Computed values

According to HSE, Ag2CdGeTe2S2 [C2] has a calculated band gap Eg of 1.06 eV.

At the HSE level, CdI2-type hafnium disulfide shows a calculated band gap Eg of 1.76 eV. In experiments on it, the band gap is 1.96 eV.